Calculated properties

We ran r²SCAN+rVV10 on a single Ti atom adsorbed on Nb(100) (remark: functionals disagree on its spin) and found that its distance to the nearest Nb atom (at its lowest site) is 2.67 Å, its height above the clean surface's outermost atom (at its lowest site) is 1.63 Å, its Bader charge (at its lowest site) is 0.26 e and its magnitude of its Hirshfeld spin moment (at its lowest site) is 1.23 μB.